Simulation summary

According to r²SCAN+D3(BJ)-ATM, Te substituting for P (next to 1 Al and 3 In) in InAl3P2As2 [R3m] (1 in 8) has a theoretical widest gap near the Fermi level of 1.397 eV and a theoretical gap between filled and empty levels of 0.000 eV. At the r2SCAN level, Co substituting for Au in CaYAuSeTe2 [Cmcm] (1 in 6) (remark: doubtful: the run may have ended in a false, metastable or unconverged electronic or spin state) shows a theoretical widest gap near the Fermi level of 0.435 eV and a theoretical gap between filled and empty levels of 0.435 eV. According to HISS, Al4 Ga4 Se5 Te3 [P3m1] has a theoretical widest gap near the Fermi level of 1.476 eV and a theoretical gap between filled and empty levels of 1.476 eV. At the HSE06 level, fluorine on the chlorine site (site 4 of 4) in Cl7 K1 Mo2 O2 [C2/c] (1 in every 14 substituted) shows a theoretical widest gap near the Fermi level of 2.686 eV, a theoretical gap between filled and empty levels of 2.686 eV, a net spin moment of the cell of 4 μB and a largest spin moment on one atom of 0.478 μB.